Compound, Space group, Theory, "Electrons per atom (filled shells, Ba 5p)", "Band centre from the valence band top (filled shells, Ba 5p) [eV]", "Electrons per atom (filled shells, Ga 4s)", "Band centre from the valence band top (filled shells, Ga 4s) [eV]", "Electrons per atom (filled shells, Ga 4p)", "Band centre from the valence band top (filled shells, Ga 4p) [eV]"
BaGaWO5, C2/c, r²SCAN+U, 5.9, -12.07, 0.5, -7.74, 0.7, -5.39